DFT results

According to HSE, HfZrCr4 (F-43m) has an E_form of 0.7 eV/atom.
According to evGW@r2SCAN, cadmoselite (CdSe) (+1% uniaxial deformation along [1-100]) has a theoretical band gap E_g of 1.6 eV. Experimentally, unstrained CdSe (P63mc) has a band gap of 1.8 eV (295 K).
According to r²SCAN, Ni1 Sn1 (P6₃/mmc, #194) (-1.5% uniaxial deformation along [0001]) has an average DOS within approximately ±0.2 eV of the Fermi level of 0.481 states/eV per atom, a Fermi velocity averaged over the Fermi surface of 7.605 10⁵ m/s, a strain-induced change in total energy of 1.796 meV/atom and a tension-positive uniaxial stress of -2.317 GPa.
At the PET-OMat-S+D3(BJ) (machine-learned potential) level, Cu2 Ga2 S1 Se3 (C2, #5) (at 1 gigapascals) shows a mean atomic volume of 21 A^3/atom.
According to r2SCAN+D3(BJ), Bi2 Hg3 I2 (P-1, #2) has a theoretical band gap E_g of 0.0 eV.
According to r²SCAN, Au1 Cu1 Pd4 Sn4 (C2/m, #12) has an average DOS within approximately ±0.4 eV of the Fermi level of 0.289 states/eV per atom, a maximum zone-centre phonon frequency ω_max of the modelled cell of 182.9 cm^-1 and an energy relative to the composition-weighted average of Pd₂AuSn₂ and Pd₂CuSn₂ in their P-3m1 forms of 3.572 meV/atom.
According to HSE, Li3 P2 Y1 (P-3m1, #164) has a theoretical band gap E_g of 0.8 eV.
According to PET-OMat-S (machine-learned potential), Mn1 Nb3 (Cmmm, #65) has an E_form of 0.0 eV/atom.